crystal	space group	method	heat of formation [eV atom⁻¹]
monoclinic GaAl2Te3	C2/m	MACE-MPA-0+D3(BJ) (machine-learned potential)	-0.31